Q: What does r2SCAN give for a neutral vanadium vacancy (Vac_V) in tetragonal zircon bismuth vanadium tetraoxide (space group #141) (V-rich)?
A: The formation energy is 11.7 eV.

Task: estimate the r2SCAN result for a neutral nitrogen vacancy (V_N) in ordered Sc₀.₁₂₅Al₀.₈₇₅N (space group #8) (site 4b at 0.03 0.26 0.18, N-rich).
Answer: formation energy 5.2 eV

Task: estimate the r2SCAN result for a neutral aluminum vacancy (V_Al) in ordered Ga₀.₂₅Al₀.₇₅N (space group #6) (site 1b at 0.5 0.5 0.83, Al-rich).
Answer: formation energy 9.5 eV

Q: What does r2SCAN give for a neutral titanium vacancy (V_Ti) in TiAsTe (space group #71) (Ti-rich)?
A: The formation energy is 4.3 eV.

Task: estimate the r2SCAN+U result for a neutral nickel vacancy (V_Ni) in Sr₃Ni₂O₆ (space group #167) (site 6a at 0 0 0.25, Ni-rich).
Answer: formation energy 4.5 eV

Task: estimate the r2SCAN+U result for a neutral nickel vacancy (V_Ni) in nickel(II) aluminate (space group #91) (Ni-rich).
Answer: formation energy 4.5 eV

Q: What does r2SCAN+U give for a neutral oxygen vacancy (Vac_O) in VP₂O₇ (space group #4) (site 2a at 0.28 0.86 0.01, O-rich)?
A: The formation energy is 3.2 eV.

Task: estimate the r2SCAN result for a neutral lanthanum vacancy (V_La) in tetragonal lanthanum oxide fluoride (La-rich).
Answer: formation energy 13.0 eV

Task: estimate the r2SCAN result for a neutral Zn vacancy in BiZn2VO6 (space group P-1) (site 2i at 0.28 0.39 0.67, Zn-rich).
Answer: formation energy 6.1 eV

Task: estimate the r2SCAN result for a neutral nitrogen vacancy (V_N) in calcium carbodiimide (space group #166) (N-rich).
Answer: formation energy 3.8 eV

Q: What does r2SCAN+rVV10 give for a neutral rubidium vacancy (V_Rb) in RbMo₃Te₃ (space group #176) (Rb-rich)?
A: The formation energy is 2.2 eV.

Q: What does r2SCAN give for a neutral Sc vacancy in Sc7SiS5 (space group Cmcm) (site 8f at 0 0.36 0.54, Sc-rich)?
A: The formation energy is 1.4 eV.

Task: estimate the r2SCAN+rVV10 result for a neutral As vacancy in Al2SbAs (space group I-42d) (As-rich).
Answer: formation energy 4.2 eV

Task: estimate the r2SCAN result for a neutral calcium vacancy (V_Ca) in CaIrSn₂ (space group #63) (Ca-rich).
Answer: formation energy 2.7 eV

Task: estimate the r2SCAN result for a neutral germanium vacancy (V_Ge) in La₂MnRh₃Ge₄ (space group #115) (site 2g at 0 0.5 0.87, Ge-rich).
Answer: formation energy 2.1 eV

Task: estimate the r2SCAN+U result for a neutral phosphorus vacancy (V_P) in MnH₂CPO₆ (space group #12) (P-rich).
Answer: formation energy 9.4 eV